Simulation summary

amorphous InGaZnO4 generated with a cooling rate of 270 K/ps, Ga atom (bonded to 4 O at 1.81 to 1.89 Å), melt-quench model no. 3, without defects by r2SCAN (remark: such values missed their lab check; a learned potential made the glass) -> ⁷¹Ga NMR quadrupolar coupling parameter C_Q 14.8 MHz, EFG tensor asymmetry 0.66